Computed values

Task: estimate the DFT (LDA) result for the $\mathrm{H_{i}}$ (q = 0) defect in ScZr$_4$ (C2/m, #12) (supercell size: 30 atoms, chemical potential limit: Sc-rich) (remark: doubtful: it includes the strain energy of another functional's geometry).
Answer: energy of formation -1.04 eV

Q: What does DFT-PBEsol give for the $\mathrm{H_{i}}$ (q = 0) defect in Co$_2$Fe$_4$NiPt (P4/mmm, #123) (vs. pure elements, 32 atoms/cell)?
A: The energy of formation is -0.05 eV.

Task: estimate the DFT-HSE06 result for the $\mathrm{v_{Sb}}$ (q = 0) defect in AgIn$_3$Sb$_2$Te$_2$ (P$\bar{4}$m2, #115) (vs. pure elements, 32 atoms/cell) (remark: doubtful: it includes the strain energy of another functional's geometry).
Answer: energy of formation 3.00 eV

Q: What does DFT-PBEsol give for a neutral O interstitial in PtAu2Cu3 (C2/m) (36-atom cell, from the pure elements)?
A: The energy of formation is 1.04 eV.

Q: What does DFT-PBEsol give for the $\mathrm{v_{Cu}}$ (q = 0) defect in CuKMgS$_2$ (P2/c, #13) (vs. pure elements, 40 atoms/cell) (remark: doubtful: it relaxed to a cell whose proportions differ from the given one's by over 8%)?
A: The energy of formation is 1.32 eV.

Q: What does TM give for the $\mathrm{v_{S}}$ (q = 0) defect (next to 1 Hf and 2 Sn) in a sheet of HfS$_3$Se$_3$Sn$_2$ (vs. pure elements, 27 atoms/cell) (remark: doubtful: it includes the strain energy of another functional's geometry)?
A: The energy of formation is 2.15 eV.

Task: estimate the TPSS result for the $\mathrm{As_{P}}$ (q = 0) defect (site 1 of 2) in Al$_3$As$_2$BP$_2$ (R3m, #160) (vs. pure elements, 32 atoms/cell) (remark: doubtful: it includes the strain energy of another functional's geometry).
Answer: energy of formation 0.49 eV

Q: What does PET-OMat-S (machine-learned potential) give for a neutral Se interstitial in Cd4HgS2Se3 (Cm) (30-atom cell, from the pure elements)?
A: The energy of formation is 1.44 eV.

Q: What does DFT-PBEsol give for the $\mathrm{v_{Ca}}$ (q = 0) defect (site 1 of 2) in As$_5$Ca$_8$S (I$\bar{4}$, #82) (vs. pure elements, 28 atoms/cell) (remark: doubtful: this method may have relaxed the cell to another structure than the given one)?
A: The energy of formation is 3.26 eV.

Task: estimate the vdW-DF-cx result for the $\mathrm{v_{Zn}}$ (q = 0) defect (site 3 of 3) in Cu$_4$MgZn$_3$ (P4/mmm, #123) (vs. pure elements, 32 atoms/cell) (remark: doubtful: it includes the strain energy of another functional's geometry).
Answer: energy of formation 2.00 eV

Q: What does r2SCAN+rVV10 give for the $\mathrm{O_{i}}$ (q = 0) defect in HfSSe$_3$Zr (P3m1, #156) (vs. pure elements, 48 atoms/cell) (remark: doubtful: it includes the strain energy of another functional's geometry)?
A: The energy of formation is -1.63 eV.

Task: estimate the DFT-PBEsol result for a neutral H interstitial in Ba2Pt6SnGe (C2/m) (30-atom cell, from the pure elements).
Answer: energy of formation -0.07 eV

Task: estimate the DFT-r2SCAN result for a neutral Ti vacancy (site 4 of 5) in Ti12InSn3 (Pmmm) (32-atom cell, from the pure elements).
Answer: energy of formation 1.76 eV

Task: estimate the r2SCAN+D3(BJ) result for the $\mathrm{N_{i}}$ (q = 0) defect in GaN$_8$Sc$_6$Y (Pmm2, #25) (vs. pure elements, 32 atoms/cell) (remark: doubtful: it includes the strain energy of another functional's geometry).
Answer: energy of formation 1.76 eV

Task: estimate the BEEF-vdW result for the $\mathrm{v_{Ni}}$ (q = 0) defect (12-fold site) in Al$_5$CuNi$_2$ (R3m, #160) (vs. pure elements, 32 atoms/cell) (remark: doubtful: it includes the strain energy of another functional's geometry).
Answer: energy of formation 1.23 eV

Q: What does DFT-PBEsol give for the $\mathrm{v_{Te}}$ (q = 0) defect (2-fold site) in Ga$_2$Te$_3$ (Cm, #8) (supercell size: 35 atoms, chemical potential limit: Te-rich)?
A: The energy of formation is 0.95 eV.